DFT results

Within DFT (r2SCAN), AgAlTe2 (I-42d) (-1.6% uniaxial strain along [110]) is found to have an average lateral strain of 0.537 %.

Sn2PbSi5 (P-42m, #111) ([001] axis strained uniaxially by -1.5%) was studied in DFT (r2SCAN), where its average lateral strain equals 0.462 %.

Within DFT (r2SCAN), BeZnS2 (P-4m2, #115) ([001] axis strained uniaxially by -1.5%) is found to have an average lateral strain of 0.521 %.

Zr2SSeTe2 (P3m1) (+1% uniaxial strain along [11-20]) was studied in r²SCAN+D3(BJ), where its average lateral strain equals -0.203 %.

Within DFT (r2SCAN), PdTe2 (P-3m1) (-1% uniaxial strain along [11-20]) is found to have an average lateral strain of 0.377 %.

Within DFT (r2SCAN), SrPb3S4 (R-3m, #166) ([1-100] axis strained uniaxially by -1%) is found to have an average lateral strain of 0.309 %.

Within DFT (r2SCAN), AlP (P42/mnm) (+3% uniaxial strain along [001]) is found to have an average lateral strain of -0.957 %.

Within DFT (r2SCAN), Nb2MoCo (P4/mmm, #123) ([001] axis strained uniaxially by +1.2%) is found to have an average lateral strain of -0.311 %.

Within r²SCAN+D3(BJ), 3R-niobium diselenide ([11-20] axis strained uniaxially by -0.5%) is found to have an average lateral strain of 0.102 %.

ZrSHCl (R3m) (+2.4% uniaxial strain along [1-100]) was studied in r²SCAN+D3(BJ), where its average lateral strain equals -0.472 %.

Within DFT (r2SCAN), ScInN2 (P3m1, #156) ([1-100] axis strained uniaxially by -1.5%) is found to have an average lateral strain of 0.572 %.

TiPtS2Se2 (P3m1, #156) ([1-100] axis strained uniaxially by -1%) was studied in r²SCAN+D3(BJ), where its average lateral strain equals 0.321 %.